Computed values

Crystal  Symmetry  Theory  Occupation n_5d per La atom  Occupation n_4f per La atom  Centroid of the occupied La 4f PDOS (EF = 0) [eV]  Occupation n_5s per Sb atom  Centroid of the occupied Sb 5s PDOS (EF = 0) [eV]  Occupation n_5p per Sb atom
LaSb2P  #6  r²SCAN+rVV10  2.0  0.2  -1.59  1.6  -9.45  3.2